First-principles data

| crystal | theory | remark | distance to the nearest W atom (at the easiest hop's saddle) [Å] | height above the clean surface's outermost atom (at the easiest hop's saddle) [Å] | Bader charge (at the easiest hop's saddle) [e] | magnitude of its Hirshfeld spin moment (at the easiest hop's saddle) [μB] |
|---|---|---|---|---|---|---|
| lone Hf ad-atom on W(100) | r2SCAN+rVV10 | the slab's magnetism may be an artefact | 2.45 | 1.30 | 0.78 | 0.00 |